hexagonal Ti4InP3 (space group P6_3/mmc, No. 194) by MACE-MPA-0 (machine-learned potential) => G_VRH 62.89 GPa, VRH Young's modulus 158.4 GPa, C11 177.3 GPa, C12 71.91 GPa, C13 81.94 GPa, C33 161.8 GPa
TiNiAl (space group P63/mmc), on the lattice of TiPdAl by PET-OMat-S (machine-learned potential) => G_VRH 31.56 GPa, VRH Young's modulus 83.83 GPa, C11 153.2 GPa, C12 66.72 GPa, C13 51.75 GPa, C33 103.4 GPa